Within rMS-RPBEl, NbAl2Co (space group I4/mmm, tetragonal) (ferromagnetic) is found to have a density of states within about 0.4 eV of the Fermi level of 0.930 states/eV per atom, a spin polarisation near the Fermi level of -4.75 % and a largest spin moment on one atom of 1.083 μB.

Ag2S3 (space group R-3m) (at 2.5 GPa) was studied in SOGGA, where its calculated band gap equals 0.0 eV.

Within HSE06, Ga4Sb3PS4 (space group Cm, monoclinic) is found to have a calculated smallest direct gap of 0.870 eV.

Within r²SCAN, MnNiF6 (space group R-3, rhombohedral) is found to have an elastic constant C44 of 62.19 GPa, a largest spin moment on one atom of 2.651 μB, a Poisson's ratio (Hill average) of 0.121, a longitudinal speed of sound in a polycrystal of 4.779 km/s, a transverse speed of sound in a polycrystal of 3.137 km/s and an elastic Debye temperature of 454.3 K.

Al4NP2Sb (space group Ima2, orthorhombic) was studied in PET-OMAD-S (machine-learned potential), where its energy of formation equals -0.4 eV per atom.

Ag2Au6BiSb (space group C2, monoclinic) was studied in HISS, where its calculated band gap equals 0.0 eV.

Within r²SCAN, Sc3WN4 (space group P2/c) is found to have a volume of 11 Å³ per atom.

ZnCdSe4 (space group P21/c) (+2.25% shear strain between [001] and [010]) was studied in CAM-B3LYP, where its calculated smallest direct gap equals 4.619 eV.

Cd2SSe (space group R-3m) (+1.5% shear strain between [1-100] and [11-20]) was studied in SevenNet-0 (machine-learned potential), where its energy relative to the unstrained cell equals 0.360 meV/atom and its shear stress equals 0.345 GPa.

Within PBEsol, L21 ZrCo2Ga (biaxially strained by +1% in the (001) plane) is found to have a density of 8.593 g/cm³, a mean distance to the nearest neighbour of 2.596 Å, a shortest distance from Co to its first shell of neighbours of 2.596 Å, a longest distance from Co to its first shell of neighbours of 2.596 Å and a strain normal to the (001) plane of -1.051 %.

Cr3IrN (space group Pm-3m) was studied in vdW-DF-C09, where its calculated band gap equals 0.0 eV.

Within SevenNet-l3i5 (machine-learned potential), HfFeNiSi2 (space group Cccm, orthorhombic) is found to have a volume of 14 Å³ per atom.